DFT results

monoclinic CaZnHf2N4 (space group C2/m) / r²SCAN / magnetic moment: 0.00 μ_B/atom
orthorhombic MnGeO4 (space group Pmn2_1) / r2SCAN+U / density ρ: 5.71 g cm⁻³ / energy relative to competing phases: -1 meV per atom
SrCaFe3RuSi4 (space group P4/nmm) / r²SCAN (remark: the magnetic order is undecided) / largest atom-resolved magnetic moment: 2.54 μB / saturation magnetic polarisation Js: 0.00 T / absolute value of the spin polarization at EF: 0.00 % / FM stabilisation energy against the most favourable competing order: -15 meV per magnetic atom
triclinic Cu3Si4CO12F2 (space group P-1) / r2SCAN+U+rVV10 (remark: the magnetic order is undecided) / magnetic moment: 0.14 μ_B/atom